First-principles data

We ran transition-state theory on r2SCAN+rVV10 (no better than guessing on published processes) on the initial uptake of SnCl4 with no inhibitor on H/Si(100)-(2×1) (1 H per dimer atom) vs a-SiO2 (OH density 4.1 nm⁻²) (partial pressure of the precursor: 10 Pa) (remark: this method missed its lab check on sticking probabilities; first steps on ideal surfaces, not a film's selectivity; one patch of a glass that a learned potential made; the limits are for a further step that takes 1 s or no time; the slab has a lower form; this approach missed its lab check on selectivity; uptake on H-terminated Si may be too low; uptake on SiO2 may be too low) and found that its log10(uptake rate on H-terminated Si / uptake rate on SiO2) at 250 °C (lower bound) is -9.6, its log10(uptake rate on H-terminated Si / uptake rate on SiO2) at 400 °C (lower bound) is -7.4, its log10(uptake rate on H-terminated Si / uptake rate on SiO2) at 550 °C (lower bound) is -7.5, its log10 uptake rate ratio (H-terminated Si/SiO2, 250 °C, upper bound) is -6.2, its log10 uptake rate ratio (H-terminated Si/SiO2, 400 °C, upper bound) is -4.7 and its log10 uptake rate ratio (H-terminated Si/SiO2, 550 °C, upper bound) is -3.7.